First-principles data

Calculations on B₄BiAsSb₂ (Amm2) (-0.8% biaxial strain in the (001) plane) with DFT (PBEsol) yield a volume of 17 Å³/atom. Calculations on La2SiO5 (C2/c) (-3% biaxial strain in the (001) plane) with AM05 yield an electron effective mass of 0.84 m_e. Calculations on KLaTa₂O₆ (Fm3̄m) with DFT (r2SCAN) yield a formation energy of -3.1 eV/atom. Calculations on CsInZnSe₂ (Cmme) with hybrid DFT (HSE06) yield a computed smallest direct gap of 0.545 eV. Calculations on Sn₂S₃Te (P3m1) with DFT (LDA) yield a density of states within about 0.2 eV of the Fermi level of 0.231 states/eV per atom. Calculations on ZrWN₂ (P6̄) (-1% biaxial strain in the (0001) plane) with DFT (PBEsol) yield a density of states within about 0.4 eV of the Fermi level of 0.168 states/eV per atom, an energy relative to the unstrained cell of 4.691 meV/atom and a mean in-plane stress, positive in tension of -6.287 GPa. Calculations on Zr3RuSi3 (C2/m) with PBEsol+DMFT yield a largest lasting moment of a d shell in the paramagnet of 0.078 μB, a largest instantaneous moment of a d shell of 1.446 μB and a mass enhancement of the quasiparticles of 1.033. With DFT (r2SCAN), we obtain for Hf₂MnPt₉ (P4/mmm) a magnetic moment of 0.4 μB/atom. Calculations on Cr2PdTe6 (P-31m) (+0.5% uniaxial strain along [11-20]) with rev-vdW-DF2 yield a lattice constant a of 6.725 Å, a lattice constant c of 5.779 Å, a density of 7.133 g/cm³, a mean distance to the nearest neighbour of 2.686 Å, a shortest distance from Cr to its first shell of neighbours of 2.679 Å and a longest distance from Cr to its first shell of neighbours of 2.682 Å. With PET-MAD-S 1.6 (machine-learned potential), we obtain for GaAl₃BSb₅ (R3m) an elastic constant C44 of 29.84 GPa, a Poisson's ratio (Hill average) of 0.254, a Vickers hardness (empirical estimate) of 4.914 GPa, a longitudinal speed of sound in a polycrystal of 4.572 km/s, a transverse speed of sound in a polycrystal of 2.626 km/s and an elastic Debye temperature of 289.1 K. With hybrid DFT (HSE06), we obtain for InMnVH6 (P312) (remark: doubtful: it includes the strain energy of another functional's geometry) a formation energy of 0.2 eV/atom. With DFT (r2SCAN), we obtain for MoNi3 (R-3m) (on the lattice of MoPd3) a mean distance to the nearest neighbour of 2.749 Å and a mean distance from the Ni site to its 12 nearest neighbours of 2.763 Å.